{"compound": "CeMn(AsO4)2", "space_group": "I-4m2", "system": "calculated at 300 K", "method": "r2SCAN+U", "median free path (heat carriers) [nm]": 10, "median speed (heat carriers) [km/s]": 2.6, "median lifetime (heat carriers) [ps]": 2.8}
{"compound": "CaYbH2Cl2", "space_group": "P4mm", "system": "at 300 K", "method": "r2SCAN", "median free path (heat carriers) [nm]": 14, "median speed (heat carriers) [km/s]": 2.1, "median lifetime (heat carriers) [ps]": 6.8}
{"compound": "Sc6TeO12", "space_group": "R-3", "system": "calculated at 600 K", "method": "r2SCAN", "median free path (heat carriers) [nm]": 25, "median speed (heat carriers) [km/s]": 4.4, "median lifetime (heat carriers) [ps]": 4.5}
{"compound": "MnHfO3 (manganese hafnium oxide)", "space_group": "R-3", "system": "calculated at 300 K", "method": "r2SCAN+U", "median free path (heat carriers) [nm]": 65, "median speed (heat carriers) [km/s]": 2.8, "median lifetime (heat carriers) [ps]": 18}
{"compound": "AgCrSnSe4 (silver chromium tin selenide)", "space_group": "Imma", "system": "calculated at 300 K", "method": "r2SCAN", "median free path (heat carriers) [nm]": 83, "median speed (heat carriers) [km/s]": 1.9, "median lifetime (heat carriers) [ps]": 34}
{"compound": "CdBeS2 (cadmium beryllium sulfide)", "space_group": "Pna21", "system": "calculated at 300 K", "method": "r2SCAN", "median free path (heat carriers) [nm]": 240, "median speed (heat carriers) [km/s]": 2.6, "median lifetime (heat carriers) [ps]": 68}
{"compound": "purple plague (AuAl2)", "space_group": "Fm-3m", "system": "at 600 K", "method": "r2SCAN", "median free path (heat carriers) [nm]": 30, "median speed (heat carriers) [km/s]": 2.1, "median lifetime (heat carriers) [ps]": 16}
{"compound": "Sr5Sb3F", "space_group": "I4/mcm", "system": "calculated at 600 K", "method": "r2SCAN+rVV10", "median free path (heat carriers) [nm]": 4.2, "median speed (heat carriers) [km/s]": 1.8, "median lifetime (heat carriers) [ps]": 2.2}
{"compound": "Mg2PdO4 (magnesium palladium oxide)", "space_group": "Imma", "system": "calculated at 600 K", "method": "r2SCAN", "median free path (heat carriers) [nm]": 52, "median speed (heat carriers) [km/s]": 3.9, "median lifetime (heat carriers) [ps]": 12}
{"compound": "SrCaS2", "space_group": "P4/nmm", "system": "at 600 K", "method": "r2SCAN+rVV10", "median free path (heat carriers) [nm]": 18, "median speed (heat carriers) [km/s]": 2.9, "median lifetime (heat carriers) [ps]": 6.2}
{"compound": "8H-ZnS", "space_group": "P63mc", "system": "at 300 K", "method": "r2SCAN", "median free path (heat carriers) [nm]": 330, "median speed (heat carriers) [km/s]": 2.7, "median lifetime (heat carriers) [ps]": 120}
{"compound": "Cs3Sr2PaS6 (cesium strontium protactinium sulfide)", "space_group": "C2/m", "system": "calculated at 300 K", "method": "r2SCAN+rVV10", "median free path (heat carriers) [nm]": 26, "median speed (heat carriers) [km/s]": 1.8, "median lifetime (heat carriers) [ps]": 15}